DFT results

We ran MACE-MPA-0 (machine-learned potential) on HfZr3Se8 (C222) and found that its formation energy from the elements is -1.2 eV/atom.